Task: estimate the r²SCAN+rVV10 result for a free-standing (110) slab of tetragonal (P42/nmc) Hf0.5Zr0.5O2 with 6 cation layers (3.6 × 3.6 × 5.2 Å cell setting, Hf/Zr ordered in alternate layers, substitutional NH on 2 O site(s) per 26 Å² of each surface) (remark: not checked against measurements; the bare film is only metastable; it may have no barrier to the lower form; only metastable).
Answer: E(products) − E(reactants) per O replaced by NH when the bare slab reacts with NH3 and liberates H2O 0.882 eV

Task: estimate the PBEsol on r²SCAN+rVV10 geometries result for a free-standing (101) slab of tetragonal (P42/nmc) HfO2 with 5 cation layers (orientation given for a 3.6 × 3.6 × 5.2 Å bulk cell, each surface carrying 2 adsorbed H2O per 45 Å²) (remark: the same calculation in r2SCAN+rVV10 missed its lab check; the bare film is only metastable; it may have no barrier to the lower form; only metastable).
Answer: reaction energy per H2O taken up by the bare film (negative if exothermic) -1.470 eV